- hexagonal B2Mg: DFT-LDA (remark: without LO-TO splitting) top zone-centre optical mode 709 cm-1
- MnP-type SV: PET-OMAD-S (machine-learned potential) (remark: without LO-TO splitting) top zone-centre optical mode 402 cm-1
- Sn2GeSi [C2]: PET-OMat-S (machine-learned potential) (remark: without LO-TO splitting) top zone-centre optical mode 411 cm-1
- ordered In0.2Al0.8Sb [I-4m2], -1.6% biaxial strain in the (001) plane: DFT (PBEsol) (remark: without LO-TO splitting) top zone-centre optical mode 337 cm-1
- GaInN4ZnZr [Pm]: r2SCAN meta-GGA (remark: without LO-TO splitting) top zone-centre optical mode 708 cm-1
- Al5As4Bi3In2 [R3m], +1.6% uniaxial strain along [1-100]: r2SCAN meta-GGA (remark: without LO-TO splitting) top zone-centre optical mode 361 cm-1
- CuLaOS [P4/nmm], at 5 GPa: DFT (PBEsol) (remark: without LO-TO splitting) top zone-centre optical mode 482 cm-1
- FGdS [P4/nmm]: SevenNet-l3i5+D3(BJ) (machine-learned potential) (remark: without LO-TO splitting) top zone-centre optical mode 357 cm-1